Calculated properties

* tetragonal Gd₂MoO₂ (I4/mmm, No. 139), +2% uniaxial strain along [001], other dimensions held: r2SCAN net spin moment 3.61 μ_B/atom
* Lu8O8H7F (R3m), at 10 GPa: r2SCAN theoretical smallest valence-to-conduction band gap at the same k-point 3.466 eV